Computed values

Si₀.₅Ge₀.₅(100) with OH on each dimer's Si and H on its Ge, on alternate sides of the row, reaction Ge-H* + Ru(tmm)(CO)3 → Ge-Ru(CO)3(tmm·H)* (Ru(tmm)(CO)3 = tricarbonyl(trimethylenemethane)ruthenium) at a full inhibitor layer of (dimethylamino)trimethylsilane (bound by SiMe3(NMe2) + H* → SiC3H9* + C2H7N; 3.3 per nm²), less one molecule per cell,, supercell area 1.22 nm², p_gas = 10 Pa; transition-state theory on r2SCAN+rVV10 (remark: not checked against measurements; from a constrained structure, not a true saddle; one random arrangement of the alloy; with estimated vibrations); log10 of the prefactor of the reaction from the adsorbed state in s⁻¹ (250 °C): 12.8; log10 of the rate constant of the reaction from the adsorbed state in s⁻¹ (250 °C): 0.3
Si(100)-(2×1), with one H on each dimer atom, carrying the product of Mo(cht)(CO)3 → Mo(cht)(CO)2* + CO, reaction Mo(cht)(CO)2* + H2 → Mo(cht)(CO)(H2)* + CO, supercell area 1.18 nm², p_gas = 10 Pa; transition-state theory on r2SCAN+rVV10 (remark: not checked against measurements; the saddle may be that of another motion; with estimated vibrations); log10 of the prefactor of the reaction from the adsorbed state in s⁻¹ (250 °C): 12.9; log10 of the rate constant of the reaction from the adsorbed state in s⁻¹ (250 °C): -4.6
TiN(100) (clean surface), reaction AlH3(NMe3) → AlH3* + NMe3* (AlH3(NMe3) = trihydrido(trimethylamine)aluminium) at a full inhibitor layer of butanethiol (bound by BuSH → C4H9S* + ½ H2; 5.6 per nm²), supercell area 1.78 nm², p_gas = 10 Pa; transition-state theory on r2SCAN+rVV10 (remark: not checked against measurements; from a constrained structure, not a true saddle; the inhibitors move aside, over an unknown barrier; the reference layer relaxed to a lower form; with estimated vibrations); log10 of the prefactor of the reaction from the adsorbed state in s⁻¹ (250 °C): 12.5; log10 of the rate constant of the reaction from the adsorbed state in s⁻¹ (250 °C): -30.6
non-crystalline Al₂O₃ with 7.2 surface OH groups per square nanometer, reaction O-[C4H12NSi]* + WF6 → O-WF5* + [C4H12NSi]F at a full inhibitor layer of bis(dimethylamino)dimethylsilane (bound by SiMe2(NMe2)2 + H* → SiC4H12N* + C2H7N; 1.8 per nm²), supercell area 1.11 nm², p_gas = 10 Pa; transition-state theory on r2SCAN+rVV10 (remark: not checked against measurements; an unconfirmed saddle; one patch of a glass that a learned potential made; the slab has a lower form; with estimated vibrations); log10 of the prefactor of the reaction from the adsorbed state in s⁻¹ (400 °C): 10.6; log10 of the rate constant of the reaction from the adsorbed state in s⁻¹ (400 °C): 2.0
TiC(100) (clean surface), reaction Ru(EtCp)2 → C14H17Ru* + H* (by C-H scission; Ru(EtCp)2 = bis(ethylcyclopentadienyl)ruthenium), supercell area 1.21 nm², p_gas = 10 Pa; transition-state theory on r2SCAN+rVV10 (remark: this method missed its lab check on sticking probabilities; crowded by its periodic images; with estimated vibrations); log10 of the prefactor of the reaction from the adsorbed state in s⁻¹ (250 °C): 12.7; log10 of the rate constant of the reaction from the adsorbed state in s⁻¹ (250 °C): 4.2
(0001) surface of wurtzite CoO bearing 5.7 bridging OH groups per square nanometre, representing cobalt native oxide, reaction MoO2Cl2 → MoO2Cl* + Cl* at a full inhibitor layer of butylphosphonic acid (bound by BuPO3H2 → PC4H10O3* + H*; 2.8 per nm²), supercell area 1.40 nm², p_gas = 10 Pa; transition-state theory on r2SCAN+rVV10 (remark: not checked against measurements; with estimated vibrations); log10 of the prefactor of the reaction from the adsorbed state in s⁻¹ (400 °C): 14.5; log10 of the rate constant of the reaction from the adsorbed state in s⁻¹ (400 °C): 5.0
Ru (0001), bare, reaction Ru(tmm)(CO)3 → C7H5O3Ru* + H* (by C-H scission; Ru(tmm)(CO)3 = tricarbonyl(trimethylenemethane)ruthenium) at a full inhibitor layer of benzoic acid (bound by PhCOOH → C7H5O2* + ½ H2; 1.9 per nm²), supercell area 1.57 nm², p_gas = 10 Pa; transition-state theory on r2SCAN+rVV10 (remark: not checked against measurements; the inhibitors move aside, over an unknown barrier; with estimated vibrations); log10 of the prefactor of the reaction from the adsorbed state in s⁻¹ (250 °C): 12.5; log10 of the rate constant of the reaction from the adsorbed state in s⁻¹ (250 °C): -4.6
Cu (111), bare, reaction SiH2(NEt2)2 → SiH(NEt2)2* + H* (SiH2(NEt2)2 = bis(diethylamino)silane) at a full inhibitor layer of butanethiol (bound by BuSH → C4H9S* + ½ H2; 6.1 per nm²), supercell area 1.48 nm², p_gas = 10 Pa; transition-state theory on r2SCAN+rVV10 (remark: not checked against measurements; a surface atom is drawn up, over an unknown barrier; from a constrained structure, not a true saddle; its electronic state is in doubt; with estimated vibrations); log10 of the prefactor of the reaction from the adsorbed state in s⁻¹ (250 °C): 12.2; log10 of the rate constant of the reaction from the adsorbed state in s⁻¹ (250 °C): -23.8
non-crystalline InGaZnO₄ with 6.9 surface OH groups per square nanometer, reaction O-H* + Ru(dmbd)(CO)3 → O-Ru(CO)3(dmbd·H)* (Ru(dmbd)(CO)3 = tricarbonyl(2,3-dimethylbutadiene)ruthenium), supercell area 1.16 nm², p_gas = 10 Pa; transition-state theory on r2SCAN+rVV10 (remark: this method missed its lab check on sticking probabilities; a lower path may exist; one patch of a glass that a learned potential made; the slab has a lower form; with estimated vibrations); log10 of the prefactor of the reaction from the adsorbed state in s⁻¹ (250 °C): 11.7; log10 of the rate constant of the reaction from the adsorbed state in s⁻¹ (250 °C): -4.2
4H-SiC(0001) slab with every top-layer silicon atom terminated by one hydrogen atom, reaction Si-H* + MoCl5 → Si-MoCl4* + HCl, supercell area 0.98 nm², p_gas = 10 Pa; transition-state theory on r2SCAN+rVV10 (remark: this method missed its lab check on sticking probabilities; from a constrained structure, not a true saddle; on the hexagonally stacked one of this polytype's two terraces; with estimated vibrations); log10 of the prefactor of the reaction from the adsorbed state in s⁻¹ (250 °C): 11.8; log10 of the rate constant of the reaction from the adsorbed state in s⁻¹ (250 °C): -6.1
Pt (111), bare, reaction Ru(tmm)(CO)3 → Ru(tmm)(CO)2* + CO* (Ru(tmm)(CO)3 = tricarbonyl(trimethylenemethane)ruthenium) at a full inhibitor layer of butylphosphonic acid (bound by BuPO3H2 → PC4H10O3* + ½ H2; 4.8 per nm²), less one molecule per cell,, supercell area 1.67 nm², p_gas = 10 Pa; transition-state theory on r2SCAN+rVV10 (remark: not checked against measurements; from a constrained structure, not a true saddle; the reference layer relaxed to a lower form; the top may be a constrained point on the way into the layer; with estimated vibrations); log10 of the prefactor of the reaction from the adsorbed state in s⁻¹ (250 °C): 12.1; log10 of the rate constant of the reaction from the adsorbed state in s⁻¹ (250 °C): -3.9
non-crystalline HfO₂ with 6.7 surface OH groups per square nanometer, reaction Hf(NEtMe)4 → Hf(NEtMe)3* + NEtMe* (Hf(NEtMe)4 = tetrakis(ethylmethylamido)hafnium), supercell area 1.19 nm², p_gas = 10 Pa; transition-state theory on r2SCAN+rVV10 (remark: this method missed its lab check on sticking probabilities; crowded by its periodic images; includes a rearrangement of the surface; one patch of a glass that a learned potential made; with estimated vibrations); log10 of the prefactor of the reaction from the adsorbed state in s⁻¹ (250 °C): 12.3; log10 of the rate constant of the reaction from the adsorbed state in s⁻¹ (250 °C): 0.1
amorphous SiO2 with 4.1 OH per nm², reaction OH* + Si(nBu)(OH)3 → C4H11O3Si* + H2O (Si(nBu)(OH)3 = butyltrihydroxysilane), 1.45 nm² cell, gas at 10 Pa; transition-state theory on r2SCAN+rVV10 (remark: this method missed its lab check on sticking probabilities; a higher saddle may lie on the way; one patch of a glass that a learned potential made; the adsorbed and transition states count from slightly different forms of the surface; the reference surface relaxed to a lower form; the slab has a lower form); log10 of the prefactor of the reaction from the adsorbed state in s⁻¹ (250 °C): 11.8; log10 of the rate constant of the reaction from the adsorbed state in s⁻¹ (250 °C): 0.3
amorphous MoO3 with 4.1 OH per nm² (a model of molybdenum's native oxide), reaction Hf(MeCp)2Me2 → Hf(MeCp)2Me* + Me* (Hf(MeCp)2Me2 = dimethylbis(methylcyclopentadienyl)hafnium), 1.46 nm² cell, gas at 10 Pa; transition-state theory on r2SCAN+rVV10 (remark: this method missed its lab check on sticking probabilities; an upper limit; from a constrained structure, not a true saddle; one patch of a glass that a learned potential made; with estimated vibrations); log10 of the prefactor of the reaction from the adsorbed state in s⁻¹ (250 °C): 12.0; log10 of the rate constant of the reaction from the adsorbed state in s⁻¹ (250 °C): 2.7
W (110), bare, reaction AlMe3 → C3H8Al* + H* (by C-H scission; AlMe3 = trimethylaluminium) at a full inhibitor layer of butanethiol (bound by BuSH → C4H9S* + ½ H2; 6.1 per nm²), supercell area 1.48 nm², p_gas = 10 Pa; transition-state theory on r2SCAN+rVV10 (remark: not checked against measurements; a higher saddle may lie on the way; the inhibitors move aside, over an unknown barrier; with estimated vibrations); log10 of the prefactor of the reaction from the adsorbed state in s⁻¹ (250 °C): 9.7
Mo (110), bare, reaction Mo(CO)6 → Mo(CO)5* + CO* at a full inhibitor layer of octylphosphonic acid (bound by OctPO3H2 → PC8H18O3* + ½ H2; 5.9 per nm²), supercell area 1.54 nm², p_gas = 10 Pa; transition-state theory on r2SCAN+rVV10 (remark: not checked against measurements; from a constrained structure, not a true saddle; the inhibitors move aside, over an unknown barrier; with estimated vibrations); log10 of the prefactor of the reaction from the adsorbed state in s⁻¹ (250 °C): 9.0; log10 of the rate constant of the reaction from the adsorbed state in s⁻¹ (250 °C): -121.7
clean TiSi₂(001) with the C54 structure, reaction Hf(NMe2)4 → Hf(NMe2)3* + NMe2* (Hf(NMe2)4 = tetrakis(dimethylamido)hafnium) at a full inhibitor layer of ethanol (bound by EtOH → C2H5O* + H*; 5.1 per nm²), less one molecule per cell,, supercell area 1.57 nm², p_gas = 10 Pa; transition-state theory on r2SCAN+rVV10 (remark: not checked against measurements; a lower path may exist; from a constrained structure, not a true saddle; the slab has a lower form; with estimated vibrations); log10 of the prefactor of the reaction from the adsorbed state in s⁻¹ (250 °C): 8.1; log10 of the rate constant of the reaction from the adsorbed state in s⁻¹ (250 °C): -4.5
AlN(0001), with NH2 on three in four of the top Al atoms and NH3 on the rest, carrying the product of Mo(PhEt)2 → Mo(PhEt)* + PhEt, reaction Mo(PhEt)* + H2 → MoH(PhEt·H)*, supercell area 1.00 nm², p_gas = 10 Pa; transition-state theory on r2SCAN+rVV10 (remark: not checked against measurements; a higher saddle may lie on the way; a lower path may exist; its electronic state is in doubt; the adsorbed and transition states count from slightly different forms of the surface; the polar slab has an unscreened field; the precursor's own reaction is doubtful; the reference surface relaxed to a lower form; with estimated vibrations); log10 of the prefactor of the reaction from the adsorbed state in s⁻¹ (250 °C): 11.0; log10 of the rate constant of the reaction from the adsorbed state in s⁻¹ (250 °C): 2.8
hydroxylated (0001) surface of wurtzite ZnO with 5.6 bridging OH groups per nm², reaction Ru(EtCp)2 → Ru(EtCp)* + EtCp* (Ru(EtCp)2 = bis(ethylcyclopentadienyl)ruthenium) at a full inhibitor layer of (dimethylamino)trimethylsilane (bound by SiMe3(NMe2) + H* → SiC3H9* + C2H7N; 2.8 per nm²), supercell area 1.44 nm², p_gas = 10 Pa; transition-state theory on r2SCAN+rVV10 (remark: not checked against measurements; from a constrained structure, not a true saddle; other bonds change too; the polar slab has an unscreened field; with estimated vibrations); log10 of the prefactor of the reaction from the adsorbed state in s⁻¹ (250 °C): 13.6; log10 of the rate constant of the reaction from the adsorbed state in s⁻¹ (250 °C): -40.2
clean distorted cubic-phase TaN(100), reaction Hf(NMe2)4 → C8H23HfN4* + H* (by C-H scission, on the surface's metal atoms; Hf(NMe2)4 = tetrakis(dimethylamido)hafnium) at a full inhibitor layer of (dimethylamino)trimethylsilane (bound by SiMe3(NMe2) → SiC5H14N* + ½ H2; 1.9 per nm²), supercell area 1.54 nm², p_gas = 10 Pa; transition-state theory on r2SCAN+rVV10 (remark: not checked against measurements; its electronic state is in doubt; the ideal slab's distortion is peculiar to this cell; with estimated vibrations); log10 of the prefactor of the reaction from the adsorbed state in s⁻¹ (250 °C): 6.6
model ruthenium native oxide, disordered RuO₂ on Ru(0001), OH density 3.8 per nm², reaction Ru(acac)3 → C15H20O6Ru* + H* (by C-H scission; Ru(acac)3 = tris(acetylacetonato)ruthenium), supercell area 1.57 nm², p_gas = 10 Pa; transition-state theory on r2SCAN+rVV10 (remark: this method missed its lab check on sticking probabilities; one patch of a glass that a learned potential made; with estimated vibrations); log10 of the prefactor of the reaction from the adsorbed state in s⁻¹ (250 °C): 13.0; log10 of the rate constant of the reaction from the adsorbed state in s⁻¹ (250 °C): 0.9
W native oxide, modeled as a-WO₃ with 4.1 OH/nm², reaction O-[C6H11]* + HfCl4 → O-HfCl3* + [C6H11]Cl at a full inhibitor layer of 3-hexyne (bound by hexyne + H* → C6H11*; 2.7 per nm²), less one molecule per cell,, supercell area 1.46 nm², p_gas = 10 Pa; transition-state theory on r2SCAN+rVV10 (remark: not checked against measurements; from a constrained structure, not a true saddle; its electronic state is in doubt; one patch of a glass that a learned potential made; other bonds change too; with estimated vibrations); log10 of the prefactor of the reaction from the adsorbed state in s⁻¹ (250 °C): 13.6; log10 of the rate constant of the reaction from the adsorbed state in s⁻¹ (250 °C): -12.1
bare Ir(111), reaction [C5H14NSi]* + MoO2Cl2 → Cl* + [C5H14NSi]MoO2Cl* at a full inhibitor layer of (dimethylamino)trimethylsilane (bound by SiMe3(NMe2) → SiC5H14N* + ½ H2; 1.9 per nm²), 1.59 nm² cell, gas at 10 Pa; transition-state theory on r2SCAN+rVV10 (remark: not checked against measurements; an unconfirmed saddle; with estimated vibrations); log10 of the prefactor of the reaction from the adsorbed state in s⁻¹ (400 °C): 13.2; log10 of the rate constant of the reaction from the adsorbed state in s⁻¹ (400 °C): 3.7
amorphous Si₂N₂O functionalized with NH₂ at 1.7/nm², OH at 3.4/nm² and NH at 3.4/nm², reaction Mo(PhEt)2 → Mo(PhEt)* + PhEt (Mo(PhEt)2 = bis(ethylbenzene)molybdenum), supercell area 1.18 nm², p_gas = 10 Pa; transition-state theory on r2SCAN+rVV10 (remark: this method missed its lab check on sticking probabilities; a lower path may exist; a spin crossing wasn't calculated; a structure isn't fully relaxed; crowded by its periodic images; its edge-sharing tetrahedra may be unusually reactive; one patch of a glass that a learned potential made; the products lie above the transition state; the saddle may be that of another motion; the slab has a lower form; with estimated vibrations); log10 of the prefactor of the reaction from the adsorbed state in s⁻¹ (250 °C): 12.0; log10 of the rate constant of the reaction from the adsorbed state in s⁻¹ (250 °C): -15.8